DFT results

Task: estimate the PBEsol result for TaAu2 (I4/mmm).
Answer: lowest Γ-point phonon frequency excluding acoustic modes (imaginary reported as negative) 118.3 cm⁻¹